At the r2SCAN meta-GGA level, ScInO3 (#194) shows a m_n* parallel to the (001) plane of 0.33 m_0 and an electron effective mass along [001] of 0.32 m_0.